First-principles data

* Sc9Ga3O2 [P-3m1], neutral Ga vacancy (site 2 of 2), 28-atom cell, from the pure elements: HSE (remark: doubtful: it includes the strain energy of another functional's geometry) formation energy E_f 3.12 eV
* tetragonal YRu2GeP [I4mm], neutral vacancy on the ruthenium sublattice, 25-site supercell, all Δμ = 0 relative to the elemental phases: PET-OMat-S (machine-learned potential) formation energy E_f 1.55 eV
* RuCu3Al4 [P4/mmm], neutral Cu-on-Ru antisite, 32-atom cell, from the pure elements: r²SCAN formation energy E_f 1.07 eV
* tetragonal Y2Pd2Al [P4/mbm], neutral vacancy on the palladium sublattice, 30-site supercell, all Δμ = 0 relative to the elemental phases: PET-MAD-S 1.6 (machine-learned potential) formation energy E_f 1.66 eV
* tetragonal Ca2CuGa3Al4 [P-4m2], neutral vacancy on the calcium sublattice, 30-site supercell, all Δμ = 0 relative to the elemental phases: PET-MAD-S 1.6 (machine-learned potential) formation energy E_f 2.69 eV
* tetragonal Cd4S3Te [P-4m2], neutral vacancy on the cadmium sublattice (next to 2 S and 2 Te), 32-site supercell, all Δμ = 0 relative to the elemental phases: PET-OMat-S (machine-learned potential) formation energy E_f 2.46 eV
* WMo2Se2Te4 [P-6m2], neutral Mo vacancy, 36-atom cell, from the pure elements: HSE (remark: doubtful: it includes the strain energy of another functional's geometry) formation energy E_f 3.61 eV
* monoclinic Sb4Te2Se [C2/m], neutral vacancy on the antimony sublattice (site 4 of 4), 42-site supercell, all Δμ = 0 relative to the elemental phases: PET-OMAD-S+D3(BJ) (machine-learned potential) formation energy E_f 1.01 eV